* NiAs-type PtSn, Sn-site Fe, 1-in-16 replacement: r2SCAN meta-GGA substitution energy 1.48 eV
* ScFe$_2$Al$_4$ intermetallic (space group I4/mmm), Al-site Zn, 1-in-16 replacement: r2SCAN meta-GGA substitution energy 0.22 eV
* Y2AuP2O (space group C2/m), Cl substituting for O, 1 in 6: DFT (PBEsol) substitution energy 3.28 eV
* Fe$_3$Co$_2$Ni$_7$ intermetallic (space group Pm), Ni-site Ag (site 3 of 4), 1-in-14 replacement: PET-OMat-S (machine-learned potential) substitution energy 1.32 eV
* CaAuP (calcium gold phosphide) (space group P6$_3$/mmc), P-site Si, 1-in-8 replacement: rVV10 (remark: doubtful: it includes the strain energy of another functional's geometry) substitution energy 0.74 eV
* Ti2Pd3Te8Se2 (space group P3m1), Nb substituting for Ti (next to 3 Se and 3 Te), 1 in 6: HSE06+D3(BJ) substitution energy 1.49 eV
* CrAu$_{12}$In$_3$ intermetallic (space group P4/mmm), In-site Cd (site 1 of 2), 1-in-6 replacement: r²SCAN+rVV10 (remark: doubtful: it includes the strain energy of another functional's geometry) substitution energy -0.13 eV
* BeSb$_2$ (beryllium antimonide) (space group C2/c), Sb-site Te (site 2 of 5), 1-in-32 replacement: HSE06 hybrid DFT substitution energy 0.38 eV